Computed values

## Mg2TaS3 in P-3m1, #164
SevenNet-0 (machine-learned potential) results
lowest optical phonon at the zone centre (negative if imaginary): 89.09 cm⁻¹